OFR2 gives Cr6SnSi [Pm-3] a calculated band gap of 0.00 eV. HISS gives Mo3Pt2N [P4132] a calculated band gap of 0.00 eV. HSEsol+SOC gives a stannite HgCu2GeTe4(100) slab (slab thickness = 12.3 Å) a calculated band gap of 0.32 eV. DFT (r2SCAN) predicts that the (100) surface of Cd4ZnSeTe4 [I-4m2] (4.5 Å film) has a calculated band gap of 2.16 eV. hybrid DFT (HSE06) predicts that the (100) surface of Cd3Zn2S3Te2 [I-4m2] (6.3 Å film) has a calculated band gap of 1.87 eV. hybrid DFT (HSE06) predicts that a cubic Ti4MgO8(001) slab [F-43m] (slab thickness = 12.6 Å) has a calculated band gap of 0.00 eV. DFT (LDA) gives Au2As2SeS [Pc] a calculated band gap of 0.29 eV. hybrid DFT (HSE06) gives a rhombohedral Al4PtSi(10-10) slab [R-3m] (slab thickness = 4.9 Å) a calculated band gap of 0.00 eV. DFT (r2SCAN) gives a (100)-oriented slab of AgBaSb (ca. 7 Å thick, in the ordered crystal's own setting, outermost Ag sites occupied by Li) a calculated band gap of 0.00 eV. MS-B86bl gives a tetragonal InY5Se4(001) slab [I4/m] (slab thickness = 8.7 Å) a calculated band gap of 0.00 eV. PBEsol+DMFT gives Ir2Co3Rh [Pmm2] a calculated band gap of 0.00 eV. MS-PBEl gives Rh5Cu [P4/mmm] a calculated band gap of 0.00 eV. hybrid DFT (HSE06) predicts that a tetragonal Al8Ru(001) slab [I4/mmm] (slab thickness = 7.8 Å) has a calculated band gap of 0.00 eV. hybrid DFT (HSE06) gives a tetragonal Pd8Rh(110) slab [I4/mmm] (slab thickness = 17.4 Å) a calculated band gap of 0.00 eV. hybrid DFT (HSE06) predicts that a monoclinic In2S2Se(001) slab [C2/c] (slab thickness = 6.0 Å) has a calculated band gap of 1.86 eV. WC predicts that the (010) surface of Y2ScAlO6 [P21/c] (8.3 Å film) has a calculated band gap of 3.63 eV.